First-principles data

* tungsten (space group #229): SevenNet-0 (machine-learned potential) vL (polycrystal) 4.266 km/s, transverse sound velocity vt of the polycrystalline aggregate 1.291 km/s, θD from elastic constants 173.0 K [expt.: longitudinal speed of sound 5.17 km/s, transverse speed of sound 2.909 km/s (cubic, 0 K), Debye temperature 315 K (average value)]